DFT results

formula, space group, system, functional, quadrupole coupling eQVzz/h of ¹¹⁵In [MHz], net spin on the atom (in its Voronoi cell) [electrons]
bixbyite In2O3, -, "Ag on the In site (Ag_In), charge +1, spin 1/2, on the In site with 6 O at a mean 2.18 Å, about Ci symmetry, nucleus: In with 6 O at 2.11 to 2.22 Å, 3.84 Å from the atom with the most spin, mean of 2 alike", PBEsol on HSE06 geometries, -127, 0.001
monoclinic InGaZnO4, P2/m, "complex formed by Li on the Zn site and antisite Zn on the Ga sublattice (Li_Zn–Zn_Ga), Ga and Zn ordered in rows, charge -1, spin 1/2, about C1 symmetry, nucleus: In with 6 O at 2.14 to 2.25 Å, 3.11 Å from the atom with the most spin", r2SCAN on HSE06 geometries, 185, -0.002